Crystal, System, Functional, Remark, Result
cubic gallium monoarsenide, "Ta at the Ga position, net spin 1 μB at charge +1 and 2 μB at charge 0", HSE06, such values missed their lab check, emission bandwidth at 0 K for electron capture by a center of charge +1 0.11 eV; FWHM at 0 K of the luminescence from hole capture by a centre of charge 0 0.11 eV
elemental silicon-I, "Ni interstitial neighboring Al on a lattice site, net spin 1 μB at charge 0 and 0 μB at charge -1", HSE06, such values missed their lab check, emission bandwidth at 0 K for electron capture by a center of charge 0 0.08 eV; FWHM at 0 K of the luminescence from hole capture by a centre of charge -1 0.09 eV